First-principles data

crystal & symmetry & system & theory & result \\
\hline
In$_3$O$_2$(OH)$_4$F & #4 & - & HSE06+D3 & volume 11 Å³ per atom \\
MgWSiN$_4$ & #146 & - & r²SCAN & total magnetic moment per atom 0.0 μB per atom \\
ScSbS3 & Pnma & - & r²SCAN & ρ 3.69 g/cm³; E$_{hull}$ (compound itself excluded from the hull) 0 meV atom⁻¹; cohesive energy of the solid 4.32 eV atom⁻¹ \\
MoN2 & P63/mmc & (0001) surface, slab: large & r²SCAN & r²SCAN ΔE$_{ads}$(F) 1.18 eV \\